First-principles data

HSE06 hybrid DFT gives BaSrTi2O6 (Fm-3m) (remark: doubtful: it includes the strain energy of another functional's geometry) an energy difference ΔE with respect to the Pmm2 ordered configuration of 12.81 meV per atom. DFT-LDA predicts that W2S3Se (P21/m) (remark: doubtful: it includes the strain energy of another functional's geometry) has an energy difference ΔE with respect to the Pmm2 ordered configuration of -0.379 meV per atom.